Computed values

Compound; Symmetry; Case; Functional; Result; experimental value
C4Nb5Ta2Ti; P3m1; -; SevenNet-l3i5 (machine-learned potential); lowest optical phonon at the zone centre (negative if imaginary) 37.22 cm⁻¹; -
Pb2SSe; R-3m; at 3 GPa; PBE; lowest optical phonon at the zone centre (negative if imaginary) 59.91 cm⁻¹; -
BInP2; P-4m2; -; PET-OMat-S (machine-learned potential); lowest optical phonon at the zone centre (negative if imaginary) 107.7 cm⁻¹; -
Al2Ga3P6Sc; P3m1; -; PBEsol; "lowest optical phonon at the zone centre (negative if imaginary) 20.25 cm⁻¹; mean electronic relative permittivity 9.851"; -
InFeO3; Pm-3m; -; PET-OMat-S (machine-learned potential); lowest optical phonon at the zone centre (negative if imaginary) -162.6 cm⁻¹; -
AlCl3; C2/m; at 2 GPa; PBE+D3(BJ); "lowest optical phonon at the zone centre (negative if imaginary) 122.0 cm⁻¹; mean electronic relative permittivity 3.310; long-wavelength refractive index (mean over directions) 1.819"; AlCl3 (C2/m) at ambient pressure: refractive index = 1.56 (at 589 nm)
GaAlInN3; P3m1; -; PET-MAD-S 1.6 (machine-learned potential); lowest optical phonon at the zone centre (negative if imaginary) 124.7 cm⁻¹; -
CN5V6; P2/m; -; PET-MAD-S 1.6 (machine-learned potential); lowest optical phonon at the zone centre (negative if imaginary) -298.2 cm⁻¹; -